Relaxed structures from a DFT study of the reaction CO2* → CO* + O* on Ru(10-15) precovered with 8.9 CO per nm²

They can include metastable forms and reference structures, such as a clean host or a free molecule. Learned potentials proposed many of the starting structures, and made any amorphous part.

A slab (C12O12Ru80), relaxed in rev-vdW-DF2 with the first 40 atoms held:
104
Lattice="12.5651 0 0 -1.1695 10.7792 0 0 0 22.5" pbc="T T F"
Ru 6.883 0.747 6
Ru 6.591 3.442 6
Ru 6.299 6.136 6
Ru 6.006 8.831 6
Ru 0.308 0.034 6.134
Ru 0.016 2.728 6.134
Ru -0.276 5.423 6.134
Ru -0.569 8.118 6.134
Ru 4.544 1.856 6.804
Ru 4.252 4.551 6.804
Ru 3.96 7.246 6.804
Ru 3.667 9.941 6.804
Ru 10.535 1.143 6.937
Ru 10.242 3.838 6.937
Ru 9.95 6.533 6.937
Ru 9.657 9.227 6.937
Ru 2.498 0.271 7.607
Ru 2.205 2.966 7.607
Ru 1.913 5.661 7.607
Ru 1.621 8.355 7.607
Ru 8.196 2.252 7.741
Ru 7.903 4.947 7.741
Ru 7.611 7.642 7.741
Ru 7.318 10.337 7.741
Ru 0.159 1.381 8.411
Ru -0.134 4.075 8.411
Ru -0.426 6.77 8.411
Ru -0.718 9.465 8.411
Ru 6.149 0.667 8.544
Ru 5.857 3.362 8.544
Ru 5.564 6.057 8.544
Ru 5.272 8.752 8.544
Ru 10.385 2.49 9.214
Ru 10.092 5.185 9.214
Ru 9.8 7.88 9.214
Ru 9.508 10.574 9.214
Ru 3.81 1.777 9.348
Ru 3.518 4.471 9.348
Ru 3.225 7.166 9.348
Ru 2.933 9.861 9.348
Ru 8.345 0.904 9.992
Ru 8.041 3.599 10.002
Ru 7.762 6.296 9.992
Ru 7.46 8.987 10.005
Ru 1.754 0.193 10.118
Ru 1.469 2.883 10.126
Ru 1.171 5.578 10.114
Ru 0.893 8.282 10.113
Ru 5.997 2.02 10.766
Ru 5.706 4.7 10.769
Ru 5.41 7.414 10.767
Ru 5.128 10.091 10.764
Ru 11.982 1.304 10.934
Ru 11.661 4.001 10.887
Ru 11.39 6.685 10.927
Ru 11.07 9.377 10.895
Ru 3.912 0.431 11.571
Ru 3.634 3.126 11.637
Ru 3.344 5.816 11.572
Ru 3.057 8.509 11.639
Ru 9.629 2.411 11.693
Ru 9.337 5.094 11.695
Ru 9.052 7.806 11.73
Ru 8.757 10.488 11.726
Ru 1.607 1.53 12.322
Ru 1.281 4.204 12.432
Ru 1.027 6.939 12.403
Ru 0.684 9.637 12.44
Ru 7.615 0.824 12.541
Ru 7.308 3.519 12.459
Ru 7.035 6.218 12.54
Ru 6.73 8.913 12.464
Ru 12.134 0.011 13.119
Ru 11.233 8.007 13.118
Ru 11.804 2.626 13.204
Ru 11.473 5.352 13.225
Ru 5.261 1.965 13.315
Ru 5.003 4.603 13.32
Ru 4.709 7.351 13.33
Ru 4.403 9.988 13.313
C 1.676 3.915 14.278
C 1.496 7.051 14.252
C 0.757 10.01 14.313
C 8.198 0.867 14.357
C 10.605 3.882 14.384
C 7.606 6.287 14.357
C 11.671 1.308 14.714
C 10.992 6.591 14.703
C 5.066 0.562 14.794
C 5.74 3.326 14.783
C 4.61 5.949 14.83
C 5.124 8.752 14.796
O 9.838 3.768 15.264
O 1.925 3.754 15.395
O 1.709 7.122 15.384
O 8.504 0.881 15.466
O 7.892 6.326 15.472
O 0.826 10.193 15.454
O 10.774 6.844 15.825
O 4.735 0.514 15.917
O 11.536 1.082 15.854
O 6.181 3.374 15.869
O 5.544 8.803 15.891
O 4.354 5.899 15.972
